r2SCAN meta-GGA run on Cu (Fm-3m), periodically ordered alloy containing 1 Te_Cu per 16 Cu lattice sites, neutral Cu15Te cell of symmetry Im-3m, in tension along [110], other stresses relaxed finished: length of the most stretched Cu–Cu bond at 8.8% tensile strain = 2.795 Å, length of the most stretched Cu–Cu bond at 10% tensile strain = 2.842 Å